AgPd3Au2Sn8 (Pm); PBEsol; formation energy: -0.33 eV/atom